formula	symmetry	system	functional	result
HfZr3O8	Pmm2	-1.2% uniaxial strain along [001]	PBEsol	elastic strain energy 1.740 meV atom⁻¹; axial stress under uniaxial loading (tensile positive) -3.954 GPa
GaSe	-	sheet, +2.25% biaxial strain in its plane	PBEsol+D3	elastic strain energy 8.195 meV atom⁻¹; average in-plane stress σ_2D (+ tensile, − compressive) 1.971 N/m
ZnMnO2	P3m1	biaxially strained by +3% in the (0001) plane	rigid-ion Morse (force field)	elastic strain energy 5.955 meV atom⁻¹; avg. in-plane stress (+ = tension) 1.294 GPa
wurtzite SiGe	P63mc	+2% [1-100] uniaxial strain	GFN1-xTB (tight binding)	elastic strain energy 3.061 meV atom⁻¹; axial stress under uniaxial loading (tensile positive) 2.105 GPa
SiGe5N8	Pm	biaxially strained by -0.75% in the (010) plane	PBEsol	elastic strain energy 2.151 meV atom⁻¹; avg. in-plane stress (+ = tension) -3.230 GPa
HfO2	P42/nmc	-1.2% [001] uniaxial strain	MACE-MPA-0+D3(BJ) (machine-learned potential)	elastic strain energy 1.519 meV atom⁻¹; axial stress under uniaxial loading (tensile positive) -3.773 GPa
In2SeS	-	sheet, +4.8% uniaxial strain along a shortest lattice vector	PBE	elastic strain energy 10.40 meV atom⁻¹; σ_2D (uniaxial, tensile positive) 2.108 N/m
IrMg3	P63/mmc	+4.5% biaxial (0001) strain at constant perpendicular cell length	PET-OMat-S (machine-learned potential)	elastic strain energy 40.80 meV atom⁻¹; avg. in-plane stress (+ = tension) 7.026 GPa